interstitial H near the a-HfO2/a-In2O3 interface, 6.8 Å into the amorphous In2O3 from interface 2, bonded to 1 O at charge +1, bonded to 2 In at charge -1, Fermi level at the VBM of amorphous In2O3, against H2 molecules / r2SCAN meta-GGA (remark: one site in one model; not converged with the cell's size; not checked against measurements) / formation energy (charge 0): 2.43 eV
non-crystalline In-Ga oxide of metal composition In:Ga = 2:1, O atom (neighbours Ga at 1.84 Å (which has 4 O), In at 2.13 Å (5 O), In at 2.23 Å (5 O); 2.42 Å from the defect) at interstitial H (charge -1; as H on metal; nearest metals In at 1.9 Å, In at 2.0 Å, In at 2.4 Å, Ga at 2.7 Å and Ga at 3.2 Å) / LAK ΔSCF on r2SCAN geometries (remark: not checked against measurements; a learned potential made the glass; usually not the lowest form at this charge; without the cell's charged background, about 0.2 eV higher per unit of positive charge) / core-level O 1s binding-energy shift (relative to its element's mean in the defect-free film): -0.90 eV
4H-SiC in P63mc, P on Si's site next to a vacancy of C, 4H polytype, charge +2, spin 1/2, on the quasi-cubic site of C and the quasi-cubic site of Si, about C3v symmetry, nucleus: C with 1 P at 1.81 Å and 3 Si at 1.91 to 1.93 Å, 1.81 Å from the atom with the most spin, mean of 3 alike / r2SCAN on HSE06 geometries (remark: in a test radical the isotropic part was over 25% off the all-electron value) / isotropic ¹³C hyperfine coupling a: 25.2 MHz / axial ¹³C hyperfine coupling b (A∥ = a + 2b): 5.31 MHz
non-crystalline In-Ga oxide of metal composition In:Ga = 1:5, O atom (bonded to 3 Ga; 3.35 Å from the defect) at an O vacancy holding one H (charge +1; as H on metal; the missing O was bonded to 3 Ga; nearest metals Ga at 1.8 Å, Ga at 2.2 Å, Ga at 2.3 Å, Ga at 2.8 Å and Ga at 3.4 Å) / LAK on r2SCAN geometries (remark: such values missed their lab check; a learned potential made the glass) / quadrupole coupling C_Q of ¹⁷O: 5.67 MHz
wurtzite gallium nitride, Sr substituting for Ga (Sr(Ga)), net spin 1 μB at charge 0 and 0 μB at charge -1 / r2SCAN meta-GGA (remark: such values missed their lab check) / emission width at 0 K (electron capture at charge 0): 0.35 eV
CsCl-type IrGa in Pm-3m, r2SCAN structure / LAK + Boltzmann transport with a constant relaxation time (remark: the same calculation in r2SCAN missed its lab check on Hall coefficients for a constant mean free path; the mean Hall coefficient's sign depends on the scattering that is assumed) / ordinary weak-field Hall coefficient at 295 K (negative if electron-like): 1.64 ×10⁻¹⁰ m³/C
gas-phase reaction Ge(NEtMe)2 → Ge(NHMe)(NEtMe) + C2H4 / ωB97M-V//PBE0-D3(BJ) (remark: not checked against measurements) / reaction enthalpy at 298 K: 67.9 kJ/mol / Gibbs energy of reaction at 298 K and 1 bar: 15 kJ/mol / Gibbs energy of reaction at 500 K and 1 bar: -22 kJ/mol / Gibbs energy of reaction at 700 K and 1 bar: -60 kJ/mol
SiO2(101) (α-cristobalite, 4.9 NH2/nm²), band of the antisymmetric N-H stretch of weakly hydrogen-bonded NH2 bonded to Si (8 modes per cell), 1.6 nm² cell / DFT (PBEsol) (remark: not checked against measurements; one of several forms of this termination) / infrared intensity (per cell, field normal to the surface): 55 km/mol
bare Au(111), ordered monolayer of the phosphonic acid C8H19O3P (R-PO(OH)2 → RPO3* + H2, R = octyl) / optB88-vdW on rev-vdW-DF2 geometries (remark: not checked against measurements; without the herringbone reconstruction; a small difference, which magnifies errors) / reaction energy per added molecule (on going from 3.43 to 3.92 per nm², negative if favourable): 0.1 eV / reaction energy per added molecule (on going from 3.92 to 4.58 per nm², negative if favourable): 0.4 eV
one added water molecule (whole or as two hydroxyls) in amorphous In-Zn oxide (In:Zn = 1:3), charge 0, as two hydroxyls, with O bonded to Zn at 1.95 Å, In at 2.12 Å, and O bonded to Zn at 1.94 Å, Zn at 2.03 Å, In at 2.24 Å / r2SCAN meta-GGA (remark: a learned potential made the glass) / highest harmonic wavenumber of the defect's atoms, with the host held: 3173 cm-1 / mean Bader charge of that O: -1.30 e
gaseous Mo(MeCp)(CO)2(NO), name: dicarbonyl(methylcyclopentadienyl)(nitrosyl)molybdenum / ωB97X-D3(BJ) / shortest Mo-C distance (center to ligand): 1.993 Å / longest Mo-C distance (center to ligand): 2.379 Å / Mo-N distance: 1.790 Å / C-Mo-C angle: 90 degrees / smallest C-Mo-MeCp angle: 120 degrees / largest C-Mo-MeCp angle: 121 degrees
formation of the SbHF⁺/F⁻ ion pair in electron collisions with free SbHF2 molecules / r2SCAN-D4//ωB97X-D3(BJ) (remark: not checked against measurements) / thermochemical threshold energy at 0 K: 10.15 eV
amorphous multicomponent oxide with In, Ga and Zn cations in a mole ratio of 2:1:1, O atom (bonded to 1 In and 2 Ga; 3.84 Å from the defect) at interstitial H (charge +1; as a hydroxyl; nearest metals In at 2.4 Å, In at 2.5 Å, Ga at 2.6 Å, In at 2.8 Å and In at 3.0 Å) / HSE06 on r2SCAN geometries (remark: such values missed their lab check; a learned potential made the glass) / quadrupole coupling C_Q of ¹⁷O: 5.03 MHz
surface reaction HCOOH_ads → CHOH_ads + O_ads on single-crystal Mo(110) / r2SCAN+rVV10//rev-vdW-DF2 (remark: not checked against measurements) / reaction energy (each species adsorbed separately): -1.21 eV
isolated neutral Zn–Ge atom pair, lowest electronic state found, classical scattering by the repulsive part of the potential, by centre-of-mass energy / scalar-relativistic CCSD(T) (remark: not checked against measurements) / momentum-transfer cross section (at 100 eV): 3.64 Å² / momentum-transfer cross section (at 300 eV): 2.33 Å²
gas-phase reaction TiCp(OMe)3 + NH3 → Ti(NH2)(OMe)3 + CpH / ωB97M-V//PBE0-D3(BJ) (remark: not checked against measurements; the barrier from the reactants' complex may be much higher) / activation enthalpy at 298 K (one step, from separated reactants): 123.5 kJ/mol / Gibbs energy of activation at 298 K and 1 bar (one step, from separated reactants): 165 kJ/mol / Gibbs energy of activation at 500 K and 1 bar (one step, from separated reactants): 195 kJ/mol / Gibbs energy of activation at 700 K and 1 bar (one step, from separated reactants): 225 kJ/mol
bilayer of H-WSTe (S-W-Te from the bottom) on WSe2 sliding from AbA BaB to AbA CbC stacking, sites lettered from the bottom, anions in capitals, strained to a common lattice / rev-vdW-DF2 (remark: not checked against measurements) / lattice constant: 3.322 Å / change in the electrostatic potential step (vacuum above minus below): -36.8 mV / switchable 2D polarization (half the magnitude of the change in the vertical dipole per area): 0.163 pC/m
near-interface oxygen vacancy in a-SiO2/a-InGaZnO4, structural model 2, 5.4 Å into the amorphous SiO2 from interface 1, total charge 0, reaction: Si-Si + NH3 → Si-NH2 + H-Si / RPBE (remark: one path at one site in one model; not checked against measurements) / energy of the initial state relative to the neutral site alone and NH3 in the gas: 0.13 eV / energy of the transition state relative to the neutral site alone and NH3 in the gas: 2.34 eV / energy of the final state relative to the neutral site alone and NH3 in the gas: 0.67 eV
NH3 on NH2/H-terminated Si(100)-(2×1), one of each per dimer, with the NH2 groups all on one side of the dimer row, coverage 0.85 per nm², intact / RPBE-D3//r2SCAN+rVV10 (remark: not checked against measurements) / adsorption energy (negative if bound): -0.39 eV
[Mg(HO2)(H2O)5]⁺ dissolved in water, octahedral, singlet, ligand bound by 1 O, protonated at O; ligand, in any protonation state: peroxide / ωB97M-V/SMD//B3LYP-D4 with no outer waters / intrinsic atomic orbital charge on Mg: 1.65 e / intrinsic atomic orbital charge on the HO2 ligand: -0.85 e / mean intrinsic atomic orbital charge per water ligand: 0.04 e / intrinsic atomic orbital charge on the most positive H: 0.434 e
zinc blende AlN with Mg on 4.17% of the cation sites and V on 2.08% of the cation sites, stress-free, one quasi-random Al45Mg2VN48 cell / DFT-LDA (remark: not checked against measurements) / energy relative to the wurtzite phase: 56.2 meV per formula unit
Ga dangling bond with two As and one O back-bond near the Al2O3/cation-terminated In0.5Ga0.5As(001) interface, 0.5 Å into the In0.5Ga0.5As from interface 2, the lower cation-terminated (001) face of In0.5Ga0.5As against Al2O3, total charge 0, reaction: Ga-H + H′2 → Ga-H′ + HH′ / r2SCAN + harmonic transition-state theory (remark: one path at one site in one model; the reactants have a lower arrangement; only H's modes are counted; no tunnelling; not checked against measurements) / kinetic isotope effect on the forward rate, hydrogen over deuterium (at 125 °C): 1.5 / kinetic isotope effect on the forward rate, hydrogen over deuterium (at 400 °C): 1.6
reaction Ru(EtCp)2* → Ru(cyclo[C(CHCH3)CHCHCHCH])(EtCp)* + H* on Ru(0001) precovered with 10.1 H per nm², 1.59 nm² cell / RPBE//rev-vdW-DF2 (remark: the search may have missed a lower arrangement of the layer) / energy of the transition state less that on the clean surface, both relative to the gas: 0.37 eV
gas-phase dissociative electron attachment e⁻ + SiMe3(OCH2CF3) → SiMe3 + OCH2CF3⁻ / ωB97M-V//ωB97X-D3(BJ) (remark: not checked against measurements) / thermochemical threshold energy at 0 K: 2.75 eV